Computed values

- Zr3SeTe5 (P3m1): rev-vdW-DF2 formation enthalpy -0.97 eV atom⁻¹
- ZnNi3O4 (Pm-3n): PBEsol+DMFT calculated bandgap 0.00 eV